Compound; Symmetry; Theory; E_form [eV per atom]
GaO3Sc; R-3c; PBEsol; -2.62